DFT results

According to DFT (PBEsol), S2 Si1 [C2221] has a hole effective mass (harmonic mean over directions) of 1.905 m_e.
According to mBJ, La1 N2 O1 Ta1 [P3221] has a hole effective mass (harmonic mean over directions) of 1.258 m_e and a median energy of optical transitions of 6.000 eV.
At the rev-vdW-DF2 level, H5NCl2 [Imm2] (+1.8% shear strain between [010] and [001]) (remark: doubtful) shows a hole effective mass (harmonic mean over directions) of 4.182 m_e.
According to r2SCAN+D4, C38H22 [P21/c] (at p = 2 GPa) has a hole effective mass (harmonic mean over directions) of 2.246 m_e.